We ran r2SCAN meta-GGA on cubic CoFe2V (F-43m) and found that its absorptive part of the interband relative permittivity at 0.5 eV is 48, its absorptive part of the interband relative permittivity at 0.75 eV is 68, its absorptive part of the interband relative permittivity at 1 eV is 37, its absorptive part of the interband relative permittivity at 1.25 eV is 26, its absorptive part of the interband relative permittivity at 1.5 eV is 30 and its absorptive part of the interband relative permittivity at 2 eV is 30. We ran r²SCAN+rVV10 on cubic AgCdSb (F-43m) and found that its average Ag Bader charge is -0.25 e, its average Cd Bader charge is 0.46 e and its average Sb Bader charge is -0.20 e. When tetragonal Ge2IrLaZn (I-4m2) is calculated with r2SCAN meta-GGA, the colour parameter L* is 76, the a* coordinate in CIELAB color space is 0.00, the colour coordinate b* is 1 and the chroma C* is 1. When BaBi2Al2O7 (R32) is calculated with r2SCAN meta-GGA, the hole effective mass mh* in the (001) plane is 13 mₑ and the c-axis hole effective mass is 7.4 mₑ.